Computed values

1. Pt7InBi2P2 [I4/mmm, No. 139]: r2SCAN meta-GGA plasma frequency 4.38 eV, rms Fermi velocity 7.47 ×10⁵ m/s, resistivity times mean free path 20.4 ×10⁻¹⁶ Ω m², lowest plasma frequency 2.31 eV, highest plasma frequency 5.11 eV, resistivity times mean free path along best axis 15.3 ×10⁻¹⁶ Ω m²
2. V12RhSi3 [Pmmm, No. 47]: r2SCAN meta-GGA electrons per atom (filled shells, V 3d) 4.0, band centre from the Fermi level (filled shells, V 3d) -1.66 eV, electrons per atom (filled shells, Rh 4d) 8.2, band centre from the Fermi level (filled shells, Rh 4d) -3.85 eV, electrons per atom (filled shells, Si 3p) 3.2, band centre from the Fermi level (filled shells, Si 3p) -3.66 eV
3. La3Co2Ga2 [Immm, No. 71]: r2SCAN meta-GGA volume 24 Å³ per atom
4. Y2RuZn2 [C2/m]: r2SCAN meta-GGA mean Bader basin volume (Y) 17.3 Å³, mean Bader basin volume (Ru) 25.7 Å³, mean Bader basin volume (Zn) 22.3 Å³
5. Y5Zn2Sb [I4/mcm, No. 140]: r2SCAN meta-GGA plasma frequency 1.75 eV, rms Fermi velocity 2.33 ×10⁵ m/s, resistivity times mean free path 40.0 ×10⁻¹⁶ Ω m², lowest plasma frequency 1.72 eV, highest plasma frequency 1.81 eV, resistivity times mean free path along best axis 38.0 ×10⁻¹⁶ Ω m²
6. Ba2CaBi2CuF14 [C2/c, No. 15]: HSE06 hybrid DFT sizes of the largest moments within atomic spheres (Cu) 0.82 μB
7. AgMnZrS4 [Imma]: r2SCAN meta-GGA volume 21 Å³ per atom
8. Pr2Co2I [P6_3/mmc, No. 194]: r2SCAN+rVV10 net moment without 4f moments 2.58 μB per formula unit, magnetisation without 4f moments 0.24 T, spin polarisation at Fermi level percent without 4f moments -40
9. WCrSi4 [P4/mmm]: r2SCAN meta-GGA interband ε2 (3 eV) 16, interband ε2 (5 eV) 28
10. LaSb3 [Pm-3m, No. 221]: r2SCAN+rVV10 states at the Fermi level 0.56 per eV per atom
11. Sc2S3 [P-3m1, No. 164]: r2SCAN+rVV10 shifted to the HSE06 gap calculated onset above band gap 0.82 eV, onset of direct absorption at 10 per μm 3.50 eV, direct absorption at 589 nm 0.00 per μm, efficiency of an ideal solar cell 0.5 μm thick by direct absorption 1.5 %
12. FrAgPuS3 [Cmcm, No. 63]: r2SCAN+rVV10 hole mass (along c) 0.72 m_e, hole mass (along a) 3.7 m_e, hole mass (along b) 22 m_e